First-principles data

Calculations on the reaction CNH2* → NH2* + C* on Si-terminated TiSi(210) (axes b < c < a) with r2SCAN+rVV10//rev-vdW-DF2 (remark: the same calculation in rev-vdW-DF2 missed its lab check) yield an activation energy from the adsorbed reactant of 1.84 eV. Calculations on a Si atom (bonded to 3 C and N) of intact adsorbed SiMe3(NMe2) on clean β-Si<sub>3</sub>N<sub>4</sub>(0001) slab (coverage 0.67 per nm²) with r2SCAN ΔSCF on r2SCAN+rVV10 geometries (remark: not checked against measurements; the surface is metastable, as it has a lower form; at best metastable, as a reacted form is lower) yield a Si 2p3/2 core-level shift (CLS) referenced to Si with one N and 3 C neighbors in the free SiMe3(NMe2) molecule of 1.16 eV, an initial-state part of the Si 2p3/2 shift (relative to Si bonded to N and 3 C in gaseous SiMe3(NMe2)) of 2.23 eV and a final-state (screening) part of the Si 2p3/2 shift (relative to Si bonded to N and 3 C in gaseous SiMe3(NMe2)) of -1.07 eV. Calculations on the band of the Si-O stretch of OH bonded to Hf and Si (one mode per cell) at the reacting site before the step O-H* + O-HfCl3* → (O)2HfCl2* + HCl (earlier: HfCl4 binds at O-H and loses Cl as HCl) on amorphous SiO<sub>2</sub> surface carrying 4.1 × 10¹⁴ OH/cm² (1.5 nm² cell) with PBEsol (remark: such values missed their lab check in r2SCAN+rVV10; one small patch, and a learned potential made the glass) yield a harmonic vibrational frequency of 820 1/cm. With r2SCAN, we obtain for Al vacancy in Al2Y (space group Fd-3m) (remark: this method missed its lab check on diffusion in compounds) an effective defect formation energy in the stoichiometric compound at 300 °C of 1.74 eV.